{"formula": "Si", "case": "pair made of a fluorine interstitial defect and tin on a lattice site, charge 0, spin 1/2, about Cs symmetry, nucleus: Si with 4 Si at 2.33 to 2.37 Å, 3.22 Å from the atom with the most spin, mean of 2 alike", "xc": "HSE06", "remark": "this charge is never the stable one; probably depends on the cell's size", "atomic spin population (Voronoi partitioning) [electrons]": 0.022, "l = 0 projected spin population in the atom's PAW sphere [electrons]": 0.003, "p-orbital spin population in the atom's PAW sphere [electrons]": -0.002, "Nd↑ − Nd↓ in the atom's PAW sphere [electrons]": 0.003}
{"formula": "an As dangling bond (backed by one Al, one Ga and one In) with O in place of the As near the interface of Al2O3 on As-terminated In0.5Ga0.5As(001)", "case": "0.8 Å into the In0.5Ga0.5As from interface 2, the lower As-terminated (001) face of In0.5Ga0.5As against Al2O3", "xc": "HSE06", "remark": "one site in one model", "net spin polarization N↑ − N↓ in charge state -2 [Bohr magnetons]": 0.00, "distance from the O atom to its nearest bonded neighbor, Al, in the -2 charge state [angstrom]": 1.718, "IAO-based partial atomic charge on O at total charge -2 [e]": -0.87}
{"formula": "amorphous SiO2 surface with 4.1 OH groups per nm²", "case": "band of the rock of CH3 bonded to Si (the highest in wavenumber of 3 such; 2 modes per cell) at the reacting site after the step O-H* + O-SiMe2(NMe2)* → (O)2SiMe2* + HNMe2 (earlier: SiMe2(NMe2)2 binds at O-H and loses NMe2 as HNMe2), slab model with a cell area of 1.5 nm²", "xc": "r2SCAN+rVV10", "remark": "not checked against measurements; one small patch, and a learned potential made the glass; the product may have lower forms", "absolute IR intensity A per cell (E-field perpendicular to the surface) [km/mol]": 14}
{"formula": "(001) SnF4", "case": "reaction Sn* + 4 F* + Sn(acac)2(g) → Sn vacancy + SnF3(acac)(g) + SnF(acac)(g) at a top Sn atom (originally bonded to 6 F), in-plane supercell area: 1.65 nm2", "xc": "HSE06-D3(BJ)//r2SCAN+rVV10", "remark": "r2SCAN+rVV10 missed its lab check on which materials etch", "overall energy of reaction per atom etched [eV]": 3.35}
{"formula": "amorphous InGaZnO4 with 6.9 OH per nm²", "case": "Al atom (in AlClHO; bonded to O and Cl, and to 2 O of the surface) of the adsorbed product of the step O-AlCl2* + H2O → O-AlCl(OH)* + HCl (earlier: AlCl3 monomer binds at O-H and loses Cl as HCl), coverage 0.86 per nm²", "xc": "r2SCAN on r2SCAN+rVV10 geometries", "remark": "one small patch, and a learned potential made the glass; the surface is metastable, as it has a lower form; the product may have lower forms", "atoms-in-molecules (AIM) charge on Al in the ground state [e]": 2.45, "q_Bader(Al) with the core hole (hole charge included) [e]": 2.85, "Bader electrons gained by the adsorbate upon core-hole creation (overestimates the charge transfer)": 0.33}
{"formula": "amorphous In-Ga-Zn oxide (In:Ga:Zn = 2:1:1)", "case": "O atom (neighbours In at 2.15 Å (which has 5 O), In at 2.18 Å (5 O), In at 2.21 Å (6 O), In at 2.22 Å (5 O); 2.6 Å from the defect) at an O vacancy (charge +1; the missing O was bonded to 3 In and 1 Zn; nearest metals In at 2.0 Å, Zn at 2.1 Å, In at 2.3 Å, In at 2.3 Å and In at 3.7 Å)", "xc": "r2SCAN", "remark": "not checked against measurements; a learned potential made the glass; it may ionize in a larger cell; this form is never the stable one in HSE06", "Fermi contact coupling A_iso of ¹⁷O [MHz]": -79.0, "oxygen-17 principal hyperfine parameter A of smallest magnitude [MHz]": -73.0, "oxygen-17 principal hyperfine parameter A of intermediate magnitude [MHz]": -74.0, "¹⁷O hyperfine coupling Azz (largest-magnitude principal value) [MHz]": -91.0}
{"formula": "aqueous equilibrium [Ir(OH)5(H2O)]²⁻ ⇌ [Ir(OH)6]³⁻ + H⁺", "xc": "r2SCAN-D4/SMD//B3LYP-D4 with 12 explicit outer waters", "remark": "the same calculation in ωB97M-V/SMD missed its lab check; the method's mean absolute error on like measurements is 2.6 log units", "−log Ka at 25 °C": 12.4}
{"formula": "gas-phase reaction AlH2(tBu) → AlH + isobutane", "xc": "r2SCAN-D4//PBE0-D3(BJ)", "remark": "not checked against measurements", "reaction enthalpy at 298 K [kJ mol⁻¹]": 107.0}
{"formula": "the reaction cyclo[C(CH2CH3)(SiI2)CHCHCHCH]* → cyclo[C(CH2CH3)(SiI)CHCHCHCH]* + I* on Ni-terminated δ-Ni2Si(100) (axes b < a < c)", "xc": "rev-vdW-DF2", "d(Si–I) at the transition state for the bond being cleaved [angstrom]": 3.18, "ν‡ (magnitude of the imaginary frequency, fixed slab) [cm^-1]": 33, "net adsorbate charge at the transition state from Bader analysis [e]": -0.10, "ZPE correction to Ea,fwd [eV]": -0.01}
{"formula": "(100) ScF3 at the fivefold site", "case": "reaction Sc* + 3 F* + PMe3(g) → Sc vacancy + ScF3(PMe3)(g) at a top Sc atom (originally bonded to 5 F), in-plane supercell area: 1.62 nm2", "xc": "ωB97M-V//r2SCAN+rVV10", "remark": "not checked against measurements; the vacancy's form may be peculiar to r2SCAN+rVV10", "overall energy of reaction per atom etched [eV]": 4.16}
{"formula": "o-HfO2", "sg": "Pca2_1, no. 29", "case": "fluorine interstitial defect, in the energetically most favorable arrangement on its migration route", "xc": "PBEsol", "remark": "not checked against measurements", "Ω_rel for q = -1 with EF at the valence-band maximum [Å^3]": 6.2, "charge-state -1 relaxation volume, Fermi level pinned to the conduction band edge [Å^3]": 4.4}
{"formula": "tetragonal (P42/nmc) phase of HfO2 doped with La on 12.5% of cation sites, with 3.12% of the O sites vacant for charge compensation", "case": "epitaxial constraint: polar phase (111), biaxial strain 0%, orientation of lowest energy for this phase, 1 SQS, Hf28La4O62", "xc": "LDA", "remark": "not checked against measurements; the tetragonal cell is distorted, and is tetragonal only on average; nearer to cubic than to tetragonal", "smallest pseudocubic lattice constant [angstrom]": 5.083, "intermediate axis length of the pseudocubic unit cell [angstrom]": 5.099, "long-axis lattice parameter of the pseudocubic cell [angstrom]": 5.134}
{"formula": "Br + Cd system (two neutral atoms in free space)", "case": "lowest-energy state found, with respect to the isolated atoms", "xc": "scalar-relativistic Hartree-Fock", "remark": "not checked against measurements", "interaction energy at a separation of 0.3 Å [eV]": 10128.0, "interaction energy at a separation of 0.35 Å [eV]": 6852.5, "interaction energy at a separation of 0.4 Å [eV]": 4865.4, "interaction energy at a separation of 0.45 Å [eV]": 3428.7, "interaction energy at a separation of 0.5 Å [eV]": 2459.9, "interaction energy at a separation of 0.6 Å [eV]": 1379.0}
{"formula": "RuO4 on hydroxylated wurtzite ZnO (10-10) with 3.0 on-top OH, 3.0 bridging OH and 3.0 co-adsorbed H2O molecules per nm²", "case": "molecularly adsorbed at 0.75 per nm²", "xc": "r2SCAN+rVV10", "Q_Bader(adsorbate), net [e]": -0.08, "ΔE_vac on adsorption [eV]": 0.10}
{"formula": "surface reaction NH3* + Cl* ⟶ NH2* + HCl* on the Mo(321) slab", "xc": "RPBE//rev-vdW-DF2", "remark": "the barrier may be too low, as DFT didn't follow the whole path", "Ea relative to separately adsorbed reactants [eV]": 2.36}
{"formula": "C vacancy near the interface of SiO2 on 4H-SiC(11-20)", "case": "3.8 Å inside the 4H-SiC as measured from interface 2, site with 4 bonds to Si", "xc": "HSE06", "remark": "one site in one model; a metastable level; a nearby site is lower; a lower state of another sort isn't counted; this method missed its lab check", "vertical (+2 → +1) level relative to the valence band maximum of 4H-SiC [eV]": 2.02, "reorganisation energy released in charge state +1 after vertical charge transition from +2 [eV]": 0.57, "vertical (+1 → +2) level relative to the valence band maximum of 4H-SiC [eV]": 0.79, "reorganisation energy released in charge state +2 after vertical charge transition from +1 [eV]": 0.66, "configuration-coordinate difference ΔQ between the +2 and +1 charge states [amu^½ Å]": 2.2}
{"formula": "CF3 adsorbed on Ir(111)", "xc": "rev-vdW-DF2", "remark": "this method missed its lab check", "formation energy E_f with respect to gaseous HF, CH4 and H2 [eV]": 1.97}
{"formula": "L12 NbRh3", "case": "J ∥ [100] on (001), single crystal, Fuchs-Sondheimer-type diffuse surfaces with p = 0", "xc": "r2SCAN + a Boltzmann size-effect model", "remark": "not checked against measurements; its bulk resistivity comes from a calculation that missed its lab check", "electrical resistivity at T = 295 K for a square cross-section interconnect line with 5 nm width [uOhm cm]": 26.9, "electrical resistivity at T = 295 K for a square cross-section interconnect line with 10 nm width [uOhm cm]": 17.7, "electrical resistivity at T = 295 K for a square cross-section interconnect line with 20 nm width [uOhm cm]": 13.0}
{"formula": "InP (F-43m) with C replacing 3.7% of the P atoms (7.3×10²⁰ cm⁻³)", "case": "periodically repeated neutral impurity, at the pure host's r2SCAN+rVV10 lattice constants, SOC not included", "xc": "LAK on r2SCAN geometries", "remark": "not checked against measurements", "dopant-induced shift of the lowest CBM sublevel [eV]": -0.120, "spectral weight of the lowest level of the split conduction band edge [%]": 90, "ΔEC on doping, 2nd-lowest sublevel of the split edge [eV]": 0.603, "spectral weight of the second-lowest level of the split conduction band edge [%]": 9}
{"formula": "the gas-phase dissociation SbOF⁻ → SbF⁻ + O", "xc": "ωB97M-V//ωB97X-D3(BJ)", "remark": "not checked against measurements", "dissociation energy at 0 K [eV]": 4.95}
{"formula": "MoSi2", "sg": "I4/mmm, no. 139", "case": "As_Si at the (110) stacking fault, R = 1/4[1-11]", "xc": "RPBE on r2SCAN geometries", "remark": "not checked against measurements", "segregation energy at the site closest to the fault plane (negative = bound) [eV]": 0.237, "E_seg at the most stable site near the fault, negative for binding [eV]": 0.035}
{"formula": "gas-phase ion-pair formation e⁻ + SnMe2Br → SnMe2⁺ + Br⁻ + e⁻", "xc": "ωB97M-V//ωB97X-D3(BJ)", "remark": "not checked against measurements", "reaction threshold energy from thermochemistry at 0 K [eV]": 6.81}
{"formula": "sinoite (Si2N2O)", "case": "pair made of a silicon vacancy defect and an oxygen antisite on the nitrogen site, charge -1, atom: O with 2 Si at 1.62 to 1.63 Å, part of the defect", "xc": "HSE06 ΔSCF on r2SCAN geometries", "remark": "such values missed their lab check", "binding-energy shift of the O 1s photoemission peak from its position in the defect-free material [eV]": -0.28}
{"formula": "a-In–Ga–Zn–O with cation ratio In:Ga:Zn = 2:2:1", "case": "O atom (bonded to 1 In, 1 Ga and 1 Zn; 2.84 Å from the defect) at interstitial H (charge +1; as a hydroxyl; nearest metals Ga at 2.5 Å, In at 2.7 Å, Ga at 2.8 Å, Zn at 2.8 Å and In at 2.9 Å)", "xc": "HSE06 on r2SCAN geometries", "remark": "such values missed their lab check; a learned potential made the glass", "C_Q(¹⁷O) [MHz]": 6.27}
{"formula": "the reaction AlClI3* → AlClI2* + I* on Al/Co-terminated CoAl(110)", "xc": "r2SCAN+rVV10//rev-vdW-DF2", "remark": "the same calculation in rev-vdW-DF2 missed its lab check; the saddle is mainly another motion than the bond's breaking; the slab's lower magnetic state isn't used", "transition-state energy relative to the adsorbed reactant [eV]": 0.07}
{"formula": "bare Cu(111)", "case": "reaction C2H3O2* → C2H3O* + O* at a full inhibitor layer of acetic acid (bound by AcOH → C2H3O2* + ½ H2; 6.7 per nm²), 1.48 nm² cell", "xc": "transition-state theory on optB88-vdW//r2SCAN+rVV10", "remark": "r2SCAN+rVV10 missed its lab check on layers' densities and losses; faster ways of decomposing weren't searched; the product can fall back, so it assumes a further step that takes 1 s; the products may lie far above their lowest places", "log10 of the net rate per site in s⁻¹ at 150 °C, for this reaction in the absence of competing ones": -27.6, "log10 of the net rate per site in s⁻¹ at 250 °C, for this reaction in the absence of competing ones": -22.3, "log10 of the net rate per site in s⁻¹ at 350 °C, for this reaction in the absence of competing ones": -18.7, "log10 of the net rate per site in s⁻¹ at 450 °C, for this reaction in the absence of competing ones": -16.1}
{"formula": "gas-phase ion-pair formation e⁻ + AlMe2(OH) → AlMe2⁺ + OH⁻ + e⁻", "xc": "r2SCAN-D4//ωB97X-D3(BJ)", "remark": "not checked against measurements", "reaction threshold energy from thermochemistry at 0 K [eV]": 10.06}
{"formula": "an O vacancy near the interface of HfO2/SiO2 on Si(001)", "case": "0.3 Å into the Si from interface 1, the upper (001) face of Si against SiO2, total charge 0, reaction: Si-Si + H2 → Si-H + H-Si", "xc": "HISS + transition-state theory with a kT/h prefactor", "remark": "one path at one site in one model; not checked against measurements", "log10 of the forward rate constant (s⁻¹) from the ZPE-corrected barrier at 125 °C": -18.7, "log10 of the forward rate constant (s⁻¹) from the ZPE-corrected barrier at 400 °C": -5.6, "log10 of the reverse-reaction rate per second with zero-point vibrational energy correction, 125 °C": -8.2, "log10 of the reverse-reaction rate per second with zero-point vibrational energy correction, 400 °C": 0.7}
{"formula": "clean Ru(0001)", "case": "Hf atom (bonded to 4 I, and to 3 Ru of the surface) of intact adsorbed HfI4, θ = 0.99 nm⁻²", "xc": "RPBE ΔSCF on r2SCAN+rVV10 geometries", "remark": "its lab check passed, but had no case like this; partly dissociated, with a bond stretched by over 18%; its calibration, in a metal, may not carry over; less sure for a transition metal in a compound", "Hf 4f7/2 XPS peak position on a Fermi-referenced binding-energy scale calibrated with one measured line [eV]": 15.03}
{"formula": "N(CH3)2(ads) → CH3NCH2(ads) + H(ads) on HfSi(210) (Si termination, b < c < a setting)", "xc": "harmonic transition-state theory on RPBE//rev-vdW-DF2", "log10 of the forward rate coefficient in s⁻¹ at 200 °C": 0.9, "log10 of the forward rate coefficient in s⁻¹ at 300 °C": 2.8, "log10 of the forward rate coefficient in s⁻¹ at 400 °C": 4.2, "log10 of the reverse rate constant in s⁻¹ at 300 °C, per site at unit coverages": 9.1}
{"formula": "rs-MgO (16-f.u. supercell, 2 Mg replaced with Be)", "case": "one quasi-random cell, (001) film clamped to the lattice of TiN, space group P1, pseudocubic axes a ≤ b, single domain at 0 K and fixed strain", "xc": "PBEsol", "remark": "the same calculation in r2SCAN+rVV10 missed its lab check; r2SCAN+rVV10 misses the rise in permittivity seen in real (Be,Mg)O films", "average static dielectric constant": 10.4, "through-thickness static relative permittivity": 9.82, "static relative permittivity along the a axis": 10.3, "static relative permittivity along the b axis": 11.1, "c-axis static dielectric constant": 9.83}
{"formula": "bare W(110)", "case": "reaction Ru(cymene)(chd) → RuC16H20* + H* + H* (in which further bonds part too; Ru(cymene)(chd) = (1,3-cyclohexadiene)(p-cymene)ruthenium), 1.13 nm² cell", "xc": "rev-vdW-DF2//r2SCAN+rVV10", "remark": "r2SCAN+rVV10 missed its lab check on barriers; crowded by its periodic images; from a constrained structure, not a true saddle; the adsorbed molecule has a nearly broken bond", "activation barrier relative to the adsorbed state [eV]": 0.78}